crystal; space group; system; functional; remark; result
stannite-type Cu₂ZnGeSe₄; -; Ge_Zn; hybrid DFT (HSE06); further charges may be stable; "(2+/1+) defect level above the top of the valence band 0.14 eV; (2+/1+) defect level below the bottom of the conduction band 0.79 eV; (1+/0) defect level above the top of the valence band 0.30 eV; (1+/0) defect level below the bottom of the conduction band 0.62 eV"
Li₃Zn₂Sn₄; P6₃/mmc; -; HSE06 with spin–orbit coupling; -; "thermoelectric power of the undoped crystal parallel to the a axis at 300 K 7 uV/K; thermoelectric power of the undoped crystal parallel to the a axis at 600 K 16 uV/K; thermoelectric power of the undoped crystal parallel to the a axis at 900 K 25 uV/K; intrinsic Seebeck coefficient along the c axis at 600 K 3 uV/K; intrinsic Seebeck coefficient along the c axis at 900 K 10 uV/K"